{"compound": "trigonal Sn2GeSi5", "space_group": "P3m1, No. 156", "system": "+1.6% biaxial strain in (0001), no Poisson relaxation", "method": "PBEsol", "total energy per atom referenced to zero strain [meV atom⁻¹]": 6.306, "mean in-plane stress σ_∥ (positive = tensile) [GPa]": 2.616}
{"compound": "BeHgS2", "space_group": "Cm", "system": "+0.75% biaxial strain in the (001) plane", "method": "r2SCAN", "total energy per atom referenced to zero strain [meV atom⁻¹]": 0.740, "mean in-plane stress σ_∥ (positive = tensile) [GPa]": 0.802}
{"compound": "tetragonal SrAl2S4", "space_group": "I422, No. 97", "system": "+1.6% biaxial strain in (110), no Poisson relaxation", "method": "LDA", "total energy per atom referenced to zero strain [meV atom⁻¹]": 3.978, "mean in-plane stress σ_∥ (positive = tensile) [GPa]": 1.851}
{"compound": "rhombohedral MoSeTe", "space_group": "R3m, No. 160", "system": "biaxially strained by -1.5% in the (0001) plane", "method": "r2SCAN+rVV10", "total energy per atom referenced to zero strain [meV atom⁻¹]": 6.331, "mean in-plane stress σ_∥ (positive = tensile) [GPa]": -2.881}
{"compound": "triclinic CsSnGaF6", "space_group": "P1, No. 1", "system": "uniaxially strained by -3.6% along [001], zero transverse strain", "method": "HSE06", "total energy per atom referenced to zero strain [meV atom⁻¹]": 1.512, "uniaxial stress (+ tensile, − compressive) [GPa]": -0.709}
{"compound": "orthorhombic GaTaO4", "space_group": "Cmmm, No. 65", "system": "uniaxially strained by +3% along [010], zero transverse strain", "method": "r2SCAN", "total energy per atom referenced to zero strain [meV atom⁻¹]": 7.886, "uniaxial stress (+ tensile, − compressive) [GPa]": 7.436}
{"compound": "trigonal MgZn5S3Se3", "space_group": "P3m1, No. 156", "system": "biaxially strained by +2.4% in the (0001) plane", "method": "OFR2", "total energy per atom referenced to zero strain [meV atom⁻¹]": 10.28, "mean in-plane stress σ_∥ (positive = tensile) [GPa]": 3.170}
{"compound": "wurtzite CdSe", "space_group": "P63mc", "system": "-0.5% biaxial strain in the (0001) plane", "method": "PBEsol", "total energy per atom referenced to zero strain [meV atom⁻¹]": 0.445, "mean in-plane stress σ_∥ (positive = tensile) [GPa]": -0.427}